At the BEEF-vdW level, trigonal Zr3Se4Te2 (P-3m1, no. 164) shows a density of states within about 0.2 eV of the Fermi energy of 0.224 states/eV per atom. According to HSE06+D3(BJ), monoclinic HfSe3 (P21/m, no. 11) (-1.5% biaxial strain in the (001) plane, other dimensions held) has a strain energy per atom of 5.428 meV/atom. According to HISS, cubic LaPt4Pd (F-43m, no. 216) has a computed electronic band gap of 0.00 eV. At the MS0 level, CaPdAlSi2 (I-4m2) shows a mean atomic volume of 17.6 A^3/atom. At the LDA level, Si2TeS3 (C2) shows a direction-averaged hole mass m_h (harmonic mean) of 1.591 mₑ. At the PBEsol level, tetragonal Au3Cu (I4/mmm, no. 139) (+1.2% biaxial strain in the (100) plane) shows a computed electronic band gap of 0.00 eV. As measured, unstrained Au3Cu (ordered L1_2, Pm-3m) has a band gap of 0 eV (metallic, no gap). According to TPSS, hexagonal close-packed Ni (remark: doubtful) has a Fermi-surface average of v_F of 2.023 10⁵ m/s. According to PET-OMAD-S (machine-learned potential), matlockite-type SrFBr (P4/nmm) has a mean atomic volume of 21.2 A^3/atom.